DFT results

| formula | symmetry | method | remark | result |
|---|---|---|---|---|
| C₁₄H₄Te₁₂ | P-1, triclinic | MACE-MPA-0 (machine-learned potential) | doubtful: it includes the strain energy of another functional's geometry | formation energy 0.6 eV/atom |
| Cs2PbHfSe4 | P2/m | DFT-PBEsol | - | electron effective mass 0.49 m_e |